Calculated properties

Within LDA, a bilayer of WSSe (S-W-Se from the bottom) in AbA BaB stacking (sites lettered from the bottom, anions in capitals) (remark: not checked against measurements) is found to have an interlayer spacing between the facing atomic planes of 3.004 Å, an electrostatic potential step (vacuum above minus below) of 1301.4 mV, an interlayer shear mode of rigid layers of 18.7 cm-1 and an interlayer breathing mode of rigid layers of 29.6 cm-1.
bilayer HfSe2 with parallel AbC AbC stacking (stacking order: bottom → top, anions: uppercase) was studied in rev-vdW-DF2 (remark: not checked against measurements; sensitive to the choice of valence shells), where its interlayer spacing between the facing atomic planes equals 3.019 Å.
monolayer ZrS2 on monolayer GaSe in antiparallel AbbA BaC stacking (stacking sequence read from the bottom up, capital letters denote anions, lattice-matched by strain) was studied in rev-vdW-DF2 (remark: not checked against measurements; sensitive to the choice of valence shells), where its interlayer spacing between the facing atomic planes equals 3.141 Å.
bilayer MoSSe with the S–S interface (Se–Mo–S/S–Mo–Se) and AbA BcB stacking (stacking order: bottom → top, anions: uppercase) was studied in optB86b-vdW (remark: not checked against measurements; sensitive to the choice of valence shells), where its interlayer spacing between the facing atomic planes equals 2.994 Å.